Simulation summary

With hybrid DFT (HSE06), we obtain for a vacancy–hydrogen defect pair (V<sub>Ga</sub>–H<sub>i</sub>) in CuAu-I ordered InGaAs<sub>2</sub> (P-4m2) (atomically ordered alloy, global-minimum geometry for each charge state q) (remark: not checked against measurements) a (-1/-2) level relative to the valence band maximum of 0.34 eV, a ∂(ε(-1/-2) − E<sub>VBM</sub>)/∂P of -17 meV/GPa and a shift per unit pressure of the (-1/-2) trap depth measured from the conduction band edge, E<sub>C</sub> − E<sub>T</sub> of 121 meV/GPa.
With r²SCAN with HSE06 band edges, we obtain for chromium replacing zirconium in polar orthorhombic ZrO<sub>2</sub> (remark: less sure for a partly filled d or f shell; the host's gap may be too narrow; this method missed its lab check) a (-1/-2) level relative to the valence band maximum of 4.44 eV and a (-1/-2) level's depth below the conduction band minimum of 1.06 eV.
Calculations on rhodium replacing silicon in beta-Si<sub>3</sub>N<sub>4</sub> (P6<sub>3</sub>/m) with r²SCAN with HSE06 band edges (remark: less sure for a partly filled d or f shell; an unsure finite-size correction; the host's gap may be too narrow) yield a (-2/-4) level relative to the valence band maximum of 4.71 eV and a (-2/-4) level's depth below the conduction band minimum of 1.06 eV.
Calculations on germanium replacing lead in macedonite (PbTiO<sub>3</sub>) with r²SCAN with HSE06 band edges (remark: a charge may not be stable; the host's gap is unsure) yield a (+2/+1) level relative to the valence band maximum of 0.90 eV, a (+2/+1) level's depth below the conduction band minimum of 2.16 eV, a (+1/0) level relative to the valence band maximum of 0.94 eV and a (+1/0) level's depth below the conduction band minimum of 2.11 eV.
Calculations on WSe<sub>2</sub> (2H, freestanding monolayer, 2% biaxial compression) with Nb in place of one W atom with r²SCAN+rVV10 (remark: depends on the cell's size; a carrier spreads over the cell; such values missed their lab check) yield a (0/-1) level relative to the valence band maximum of 0.45 eV, a (0/-1) level's depth below the conduction band minimum of 1.32 eV and a vacuum-aligned ε(0/-1) of -4.82 eV.
With DD-RSH-CAM, we obtain for germanium replacing boron in h-BN (remark: this method missed its lab check) a (+1/0) level relative to the valence band maximum of 3.70 eV, a (+1/0) level's depth below the conduction band minimum of 3.03 eV, a (0/-1) level relative to the valence band maximum of 4.15 eV and a (0/-1) level's depth below the conduction band minimum of 2.58 eV.
Calculations on magnesium replacing aluminum in θ-Al<sub>2</sub>O<sub>3</sub> (most favourable atomic arrangement for each defect charge) with hybrid DFT (HSE06) (remark: not checked against measurements) yield a (+1/0) level relative to the valence band maximum of 0.18 eV, a ∂(ε(+1/0) − E<sub>VBM</sub>)/∂P of -8 meV/GPa and a shift per unit pressure of the (+1/0) trap depth measured from the conduction band edge, E<sub>C</sub> − E<sub>T</sub> of 54 meV/GPa.
Calculations on zinc in an interstitial position in 2H-WS<sub>2</sub> with G0W0 from r²SCAN + r²SCAN+rVV10 relaxation energies (remark: a lower state may be missing; not converged with the cell's size; not checked against measurements) yield a (+2/+1) level relative to the valence band maximum of 0.46 eV and a (+1/0) level relative to the valence band maximum of 0.85 eV.
With DFT (r2SCAN), we obtain for a silicon–vacancy defect pair (Si<sub>Hf</sub>–V<sub>O</sub>) in m-HfO<sub>2</sub> (most favourable atomic arrangement for each defect charge) (remark: its two charges lie on unlike sites or axes; not checked against measurements) a (+2/0) level relative to the valence band maximum of 3.24 eV, a ∂(ε(+2/0) − E<sub>VBM</sub>)/∂P of 14 meV/GPa and a shift per unit pressure of the (+2/0) trap depth measured from the conduction band edge, E<sub>C</sub> − E<sub>T</sub> of -9 meV/GPa.
With r²SCAN with HSE06 band edges, we obtain for antimony replacing aluminum in zinc-blende AlAs a (+2/+1) level relative to the valence band maximum of 0.89 eV, a (+2/+1) level's depth below the conduction band minimum of 1.20 eV, a (+1/0) level relative to the valence band maximum of 1.41 eV and a (+1/0) level's depth below the conduction band minimum of 0.68 eV.
With DD-r²SCAN, we obtain for a vacancy of Zn next to interstitial H in wurtzite ZnO (P63mc) (in its lowest form at each charge) (remark: not checked against measurements) a (+1/0) level relative to the valence band maximum of 0.72 eV, a ∂(ε(+1/0) − E<sub>VBM</sub>)/∂P of -25 meV/GPa and a shift per unit pressure of the (+1/0) trap depth measured from the conduction band edge, E<sub>C</sub> − E<sub>T</sub> of 41 meV/GPa.
Calculations on Pt on Mo's site in free-standing monolayer 2H-MoS2 with r²SCAN+rVV10 (remark: such values missed their lab check) yield a (0/-1) level relative to the valence band maximum of 1.32 eV, a (0/-1) level's depth below the conduction band minimum of 0.45 eV, a vacuum-aligned ε(0/-1) of -4.84 eV, a (-1/-2) level relative to the valence band maximum of 2.32 eV, a (-1/-2) level's depth below the conduction band minimum of -0.55 eV and a vacuum-aligned ε(-1/-2) of -3.84 eV.
With hybrid DFT (HSE06), we obtain for interstitial Mo in YAG (Y3Al5O12) (Ia-3d) (remark: a lower state may be missing; less sure for a partly filled d or f shell; the host's gap may be too narrow; this method missed its lab check) a (+2/+1) level relative to the valence band maximum of 4.72 eV, a (+2/+1) level's depth below the conduction band minimum of 1.58 eV, a (+1/0) level relative to the valence band maximum of 5.25 eV and a (+1/0) level's depth below the conduction band minimum of 1.04 eV.
With DD-r²SCAN, we obtain for interstitial Hf in diamond cubic Si (Fd-3m) (in its lowest form at each charge) (remark: the spin is unsure) a (+2/+1) level relative to the valence band maximum of 0.28 eV, a ∂(ε(+2/+1) − E<sub>VBM</sub>)/∂P of -14 meV/GPa and a shift per unit pressure of the (+2/+1) trap depth measured from the conduction band edge, E<sub>C</sub> − E<sub>T</sub> of -3 meV/GPa. As measured, Si (Fd-3m) has a defect level above the valence band of 0.32 eV (for Hf, double donor, interstitial, activation energy).
Calculations on interstitial Sr in organosilicate glass (SiCOH) with a CH3/Si ratio of 2/3 (ensemble mean over amorphous models, lowest-energy site in each) with HSE06 on r²SCAN geometries (remark: not checked against measurements; the glass is a bond-switching model) yield a (+2/0) level relative to the valence band maximum of 4.52 eV.
With hybrid DFT (HSE06), we obtain for copper in an interstitial position in hexagonal MoSi<sub>2</sub> (remark: an unsure finite-size correction; a lower state may be missing; a less sure level; less sure for a partly filled d or f shell; this method missed its lab check) a (+1/0) level relative to the valence band maximum of 0.51 eV and a (+1/0) level's depth below the conduction band minimum of 0.02 eV.
With hybrid DFT (HSE06), we obtain for Bi_Ga in free-standing monolayer GaSe (remark: a charge is only barely stable; such values missed their lab check) a (+2/+1) level relative to the valence band maximum of 0.05 eV, a (+2/+1) level's depth below the conduction band minimum of 2.80 eV and a vacuum-aligned ε(+2/+1) of -6.26 eV.
With hybrid DFT (HSE06), we obtain for titanium in an interstitial position in wurtzite GaN (most favourable atomic arrangement for each defect charge) (remark: not checked against measurements) a (+3/+2) level relative to the valence band maximum of 1.90 eV, a ∂(ε(+3/+2) − E<sub>VBM</sub>)/∂P of -13 meV/GPa and a shift per unit pressure of the (+3/+2) trap depth measured from the conduction band edge, E<sub>C</sub> − E<sub>T</sub> of 51 meV/GPa.
Calculations on O on Ge's site in diamond-cubic Ge (Fd-3m) with DD-RSH-CAM (remark: an unsure finite-size correction; a charge may not be stable; not converged with the cell's size; spin-orbit coupling matters here, and is left out; a less sure level; this method missed its lab check) yield a (-1/-2) level relative to the valence band maximum of 0.51 eV and a (-1/-2) level's depth below the conduction band minimum of 0.20 eV.
With DD-r²SCAN, we obtain for hafnium replacing aluminum in w-AlN (most favourable atomic arrangement for each defect charge) (remark: not checked against measurements) a (+1/0) level relative to the valence band maximum of 5.45 eV, a ∂(ε(+1/0) − E<sub>VBM</sub>)/∂P of 10 meV/GPa and a shift per unit pressure of the (+1/0) trap depth measured from the conduction band edge, E<sub>C</sub> − E<sub>T</sub> of 34 meV/GPa.
With r²SCAN+rVV10, we obtain for Bi_Sn point defect in suspended monolayer 1T-SnSe<sub>2</sub> (remark: such values missed their lab check) a (+2/+1) level relative to the valence band maximum of -0.74 eV, a (+2/+1) level's depth below the conduction band minimum of 1.85 eV, a vacuum-aligned ε(+2/+1) of -7.08 eV, a (+1/0) level relative to the valence band maximum of 0.01 eV, a (+1/0) level's depth below the conduction band minimum of 1.10 eV and a vacuum-aligned ε(+1/0) of -6.33 eV.
Calculations on ZrNCl (β form, freestanding monolayer) with O in place of one Cl atom with r²SCAN+rVV10 (remark: such values missed their lab check) yield a (+2/+1) level relative to the valence band maximum of -0.44 eV, a (+2/+1) level's depth below the conduction band minimum of 2.63 eV, a vacuum-aligned ε(+2/+1) of -7.39 eV, a (+1/-1) level relative to the valence band maximum of 0.31 eV, a (+1/-1) level's depth below the conduction band minimum of 1.88 eV and a vacuum-aligned ε(+1/-1) of -6.64 eV.
Calculations on gold replacing hafnium in monoclinic hafnium zirconium oxide (HfZrO<sub>4</sub>) (Pc) (atomically ordered alloy, global-minimum geometry for each charge state q) with DD-r²SCAN (remark: not checked against measurements) yield a (+1/0) level relative to the valence band maximum of 1.56 eV, a ∂(ε(+1/0) − E<sub>VBM</sub>)/∂P of -9 meV/GPa and a shift per unit pressure of the (+1/0) trap depth measured from the conduction band edge, E<sub>C</sub> − E<sub>T</sub> of 23 meV/GPa.
Calculations on Mn on Si's site in 4H-SiC (P63mc) (on the quasi-cubic site of Si, net spin 3 μB at charge 0 and 4 μB at charge -1) with HISS (remark: this method missed its lab check) yield a (0/-1) level relative to the valence band maximum of 1.61 eV and a (0/-1) level's depth below the conduction band minimum of 2.07 eV.